First-principles data

HN(CH3)2 adsorbed on Ru(0001) by rev-vdW-DF2 -> shortest N–Ru bond length between adsorbate and surface 2.24 Å, carbon–nitrogen bond length in the adsorbate 1.48 Å